intermetallic K$_4$Cu$_3$Ag in Pmm2 was studied in HSE, where its calculated energy band gap equals 0.00 eV.
Within r²SCAN, the rhenium vanadium boride ReVB$_2$ in Amm2 is found to have a density of states N(E) averaged over approximately E$_F$ ± 0.2 eV of 0.464 states/eV per atom and a Fermi velocity averaged over the Fermi surface of 4.992 10⁵ m/s.
ordered Mg$_{0.75}$Zn$_{0.25}$O in Pm was studied in r²SCAN, where its static dielectric constant ε$_0$ equals 6.4.
Cs$_2$TeF$_4$Cl$_2$ in I4/mmm was studied in AM05, where its mean atomic volume equals 31.9 A^3/atom.
Ga$_2$BAs$_3$ in Imm2 was studied in r²SCAN, where its formation energy per atom equals -0.23 eV/atom.
intermetallic MgScCuAg$_3$ in R3m was studied in GGA-PBEsol, where its density of states N(E) averaged over approximately E$_F$ ± 0.4 eV equals 0.538 states/eV per atom, its modulus of rigidity (Hill average) equals 41.10 GPa, its Hill-averaged Young's modulus equals 108.4 GPa, its maximum zone-centre phonon frequency ω$_{max}$ of the modelled cell equals 278.3 1/cm, its ΔH$_{mix}$ relative to MgScCu$_4$ (F$\bar{4}$3m) and MgScAg$_4$ (F$\bar{4}$3m) equals 21.77 meV/atom and its VRH Poisson's ratio equals 0.319.
Within MACE-MPA-0 (machine-learned potential), Ca2NiPtGa in Imm2 is found to have a mean atomic volume of 20.7 A^3/atom.
B$_7$NAs$_6$ in I$\bar{4}$m2 was studied in GGA-PBEsol (remark: doubtful: the gap is so narrow that the bands may be inverted), where its m$_h$* (harmonic average over directions) equals 0.266 m_0.